Simulation summary

rVV10 run on Ni3GeTe2, sheet finished: D(E) averaged from about 0.2 eV below to about 0.2 eV above EF = 0.634 states/eV per atom
HSE06+D3(BJ) run on InSb2Se, freestanding sheet, bilayer, parallel stacking, Sb over Se finished: D(E) averaged from about 0.2 eV below to about 0.2 eV above EF = 0.390 states/eV per atom
DFT-LDA run on InSb2Te4, freestanding sheet, two monolayers stacked with a 180° twist, tellurium above tellurium (remark: doubtful) finished: D(E) averaged from about 0.2 eV below to about 0.2 eV above EF = 0.518 states/eV per atom
HSE run on cobalt(II) selenide, freestanding sheet, bilayer, parallel stacking, Se above a hollow site finished: D(E) averaged from about 0.2 eV below to about 0.2 eV above EF = 0.532 states/eV per atom
r²SCAN+rVV10 run on Mn2Ga2Se5, sheet, two layers, parallel, Se over Se finished: D(E) averaged from about 0.2 eV below to about 0.2 eV above EF = 0.056 states/eV per atom, largest single-site spin moment (m_max) = 4.524 μB, interlayer binding energy of the bilayer = 0.154 J m⁻²
r²SCAN+rVV10 run on Ta2CSeTe, sheet finished: D(E) averaged from about 0.2 eV below to about 0.2 eV above EF = 0.186 states/eV per atom
r²SCAN run on SnAsSe3, freestanding sheet, untwisted bilayer, Se over a subsurface Se site of the other layer finished: D(E) averaged from about 0.2 eV below to about 0.2 eV above EF = 0.496 states/eV per atom
OFR2 run on Co2AsTe2, freestanding sheet, two monolayers stacked with a 180° twist, tellurium above tellurium finished: D(E) averaged from about 0.2 eV below to about 0.2 eV above EF = 0.520 states/eV per atom
r²SCAN+D3(BJ) run on nickel gallium telluride (Ni3GaTe2), freestanding sheet, two monolayers stacked with a 180° twist, tellurium above tellurium finished: D(E) averaged from about 0.2 eV below to about 0.2 eV above EF = 0.589 states/eV per atom, interlayer binding energy of the bilayer = 0.362 J m⁻²
DFT-LDA run on Ni2AsSe2, freestanding sheet finished: D(E) averaged from about 0.2 eV below to about 0.2 eV above EF = 0.528 states/eV per atom
DFT-LDA run on tantalum diselenide, freestanding sheet, two monolayers stacked with a 180° twist, selenium above selenium finished: D(E) averaged from about 0.2 eV below to about 0.2 eV above EF = 0.575 states/eV per atom
DFT-LDA run on hafnium bismuth telluride (HfBiTe), freestanding sheet finished: D(E) averaged from about 0.2 eV below to about 0.2 eV above EF = 0.459 states/eV per atom
HISS run on tin zinc sulfide (SnZnS2), freestanding sheet, bilayer, parallel stacking, S above a hollow site finished: D(E) averaged from about 0.2 eV below to about 0.2 eV above EF = 0.177 states/eV per atom
DFT-LDA run on FeCl2, sheet, two layers, parallel, Cl over a deeper Cl finished: D(E) averaged from about 0.2 eV below to about 0.2 eV above EF = 0.897 states/eV per atom, spin polarization ratio near the Fermi energy = -100 %, largest single-site spin moment (m_max) = 3.539 μB
mTASK run on MnSeTe, freestanding sheet, 2L, parallel orientation, Se eclipsing Se finished: D(E) averaged from about 0.2 eV below to about 0.2 eV above EF = 0.387 states/eV per atom, spin polarization ratio near the Fermi energy = 75.35 %, largest single-site spin moment (m_max) = 3.999 μB
LDA (VWN) run on tantalum(IV) sulfide, freestanding sheet, two monolayers stacked with a 180° twist, sulfur above sulfur finished: D(E) averaged from about 0.2 eV below to about 0.2 eV above EF = 0.792 states/eV per atom
rVV10 run on nickel(II) telluride, freestanding sheet finished: D(E) averaged from about 0.2 eV below to about 0.2 eV above EF = 0.977 states/eV per atom
HSE12s run on Mn2SSe2, freestanding sheet, bilayer, 180° twist, Se on top of S finished: D(E) averaged from about 0.2 eV below to about 0.2 eV above EF = 0.216 states/eV per atom, spin polarization ratio near the Fermi energy = 100 %, largest single-site spin moment (m_max) = 4.358 μB
HSE06+D3(BJ) run on nickel tin telluride (Ni2SnTe2), freestanding sheet finished: D(E) averaged from about 0.2 eV below to about 0.2 eV above EF = 0.325 states/eV per atom
DFT-LDA run on Ti2PSe2, freestanding sheet finished: D(E) averaged from about 0.2 eV below to about 0.2 eV above EF = 0.413 states/eV per atom
GGA-PBEsol run on ordered Sn0.5Ge0.5Te, freestanding sheet, bilayer, parallel stacking, Sn above subsurface Te finished: D(E) averaged from about 0.2 eV below to about 0.2 eV above EF = 0.230 states/eV per atom
r²SCAN run on lead tin selenide (PbSnSe2), freestanding sheet, bilayer, one layer rotated by 180°, Pb over deeper-lying Se finished: D(E) averaged from about 0.2 eV below to about 0.2 eV above EF = 0.282 states/eV per atom